- glassy silicon zirconium oxynitride (Si0.79Zr0.21O0.8N0.8): r2SCAN with HSE06's shift (remark: a learned potential made the glass) calculated band gap energy by the Tauc method 3.502 eV, index of refraction at 633 nm 1.947
- glassy Zr0.93Nb0.07Ox: r2SCAN with HSE06's shift (remark: a learned potential made the glass) calculated band gap energy by the Tauc method 4.600 eV, index of refraction at 633 nm 2.221
- amorphous Si91Mg9 oxynitride with 82% N: r2SCAN with HSE06's shift (remark: a learned potential made the glass) calculated band gap energy by the Tauc method 4.527 eV, index of refraction at 633 nm 1.957
- glassy hafnium lanthanum zirconium oxynitride (Hf0.39La0.31Zr0.3O0.961N0.589): r2SCAN with HSE06's shift (remark: a learned potential made the glass) calculated band gap energy by the Tauc method 3.305 eV, index of refraction at 633 nm 2.383
- glassy S0.37Ge0.34Te0.29: r2SCAN with HSE06's shift (remark: a learned potential made the glass; this method failed a lab check: Tauc gap, between like materials) calculated band gap energy by the Tauc method 1.111 eV
- glassy Hf0.57Si0.26Al0.17Ox: r2SCAN with HSE06's shift (remark: a learned potential made the glass) calculated band gap energy by the Tauc method 5.706 eV, index of refraction at 633 nm 1.875
- glassy Te0.42Ge0.29In0.19As0.1: r2SCAN with HSE06's shift (remark: a learned potential made the glass; this method failed a lab check: Tauc gap, between like materials) calculated band gap energy by the Tauc method 0.384 eV
- glassy Ta0.67Hf0.18Si0.15Ox: r2SCAN with HSE06's shift (remark: a learned potential made the glass) calculated band gap energy by the Tauc method 4.850 eV, index of refraction at 633 nm 2.001